Experiment gives unstrained ZnTe (zinc blende, F-43m) a hole mass of 0.6 m_e (single value). GGA-PBEsol predicts that wurtzite ZnTe (P63mc) (+3% biaxial strain in the (11-20) plane, other dimensions held) has a mh* (harmonic average over directions) of 0.197 m_0, an energy difference ΔE with respect to the unstrained lattice of 16.16 meV per atom and an avg. in-plane stress (+ = tension) of 3.173 GPa.
GGA-PBEsol predicts that LaTlS2 (R-3m) has a mh* (harmonic average over directions) of 0.396 m_0, a shear modulus (VRH average) of 22.85 GPa, a Hill-averaged Young's modulus of 58.78 GPa, a second-order elastic constant C11 of 81.74 GPa and a second-order elastic constant C12 of 28.40 GPa.
MGGAC gives Sr2OTe (P4/nmm) a mh* (harmonic average over directions) of 0.824 m_0 and a median photon energy of the optical transitions of 6.693 eV.
EV93 gives ordered MgSn0.5Si0.5N2 (I-42m) (at a pressure of 4.5 GPa) a mh* (harmonic average over directions) of 1.446 m_0.
rVV10 predicts that C18H10Cl2O2S2 (P-1) (at a pressure of 0.5 GPa) has a mh* (harmonic average over directions) of 4.691 m_0.
BEEF-vdW gives SbTaO4 (Cmc2_1) (remark: doubtful) a mh* (harmonic average over directions) of 1.776 m_0.
r²SCAN gives CsAlS2 (C2/c) (-2.25% strain applied along the [010] axis) a mh* (harmonic average over directions) of 2.016 m_0, an energy difference ΔE with respect to the unstrained lattice of 1.078 meV per atom and a tension-positive uniaxial stress of -0.457 GPa.
HSE06+D3 gives CSe2 (P42/mnm) (at 4 GPa) (remark: doubtful) a mh* (harmonic average over directions) of 0.495 m_0.
r²SCAN gives rhombohedral perovskite BiAlO3 a mh* (harmonic average over directions) of 1.967 m_0.
HSE06 predicts that LaAlF6 (Fm-3m) (+2% strain applied along the [110] axis) (remark: doubtful) has a mh* (harmonic average over directions) of 5.738 m_0.
r²SCAN predicts that CsGeBiI6 (P312) (remark: doubtful) has a mh* (harmonic average over directions) of 6.420 m_0.
MN12-SX gives As2SSe2 (C2/m) (at a pressure of 2 GPa) (remark: doubtful) a mh* (harmonic average over directions) of 0.452 m_0.
r²SCAN+D3(BJ) predicts that Ga5P2AsSb2 (Imm2) has a mh* (harmonic average over directions) of 0.127 m_0.
r²SCAN gives NaZrPO5 (C2/c) (biaxial ε∥ = +1.2%, (001) plane) (remark: doubtful) a mh* (harmonic average over directions) of 0.883 m_0.
GGA-PBEsol gives La2YBiO4Te2 (Amm2) (remark: doubtful) a mh* (harmonic average over directions) of 0.636 m_0.
MS-B86bl predicts that Ag3AsS4 (Pmn21) (+2.25% shear strain between [100] and [010]) has a mh* (harmonic average over directions) of 0.990 m_0.
mBJ gives InAl5Sb6 (Pm) a mh* (harmonic average over directions) of 0.246 m_0.
r²SCAN gives Ba2LaTaO6 (R-3) a mh* (harmonic average over directions) of 1.876 m_0.
mBJ gives BaGa2HfO6 (P4/mmm) a mh* (harmonic average over directions) of 1.408 m_0.
rVV10 predicts that C5H7I2N5 (Pnma) (remark: doubtful) has a mh* (harmonic average over directions) of 3.246 m_0.
GGA-PBEsol predicts that CsInMo2O8 (P-3m1) (+2.4% uniaxial strain along [11-20], other dimensions held) (remark: doubtful) has a mh* (harmonic average over directions) of 3.436 m_0.
r²SCAN+rVV10 gives C4H24Cl2N8NiO8S4 (P-1) (remark: doubtful) a mh* (harmonic average over directions) of 5.856 m_0.
r²SCAN gives Ag2CuF4 (Cmce) a mh* (harmonic average over directions) of 1.740 m_0 and a largest on-site spin moment of 0.715 μ_B.
TASK predicts that CaZrO3 (Amm2) (remark: doubtful) has a mh* (harmonic average over directions) of 1.543 m_0.
GLLB-SC gives CaSnO3 (R-3) (-4.5% biaxial strain in the (0001) plane, other dimensions held) (remark: doubtful) a mh* (harmonic average over directions) of 2.951 m_0.
GGA-PBEsol predicts that Sc3InS6 (Cmc2_1) has a mh* (harmonic average over directions) of 0.609 m_0.
r²SCAN gives LuAlH6 (R-3m) (at a pressure of 2 GPa) (remark: doubtful) a mh* (harmonic average over directions) of 0.460 m_0.
GGA-PBEsol gives Cu2MgGeS2Te2 (C2) a mh* (harmonic average over directions) of 0.246 m_0.
TPSS predicts that CsKNaYCl6 (F-43m) (remark: doubtful) has a mh* (harmonic average over directions) of 1.819 m_0.
r²SCAN+rVV10 gives C10H22Cl4Se2Sn (C2/c) (at a pressure of 1 GPa) (remark: doubtful) a mh* (harmonic average over directions) of 5.880 m_0.
mBEEF predicts that PbSrPBr (R3m) (+1% strain applied along the [1-100] axis) has a mh* (harmonic average over directions) of 0.963 m_0.
HSE06 predicts that LiLa2FeO6 (R-3) (uniaxially strained by +1.5% along [0001], zero transverse strain) (remark: not the ground state) has a mh* (harmonic average over directions) of 1.680 m_0, a largest on-site spin moment of 2.729 μ_B, an energy difference ΔE with respect to the unstrained lattice of 2.009 meV per atom and a tension-positive uniaxial stress of 3.774 GPa.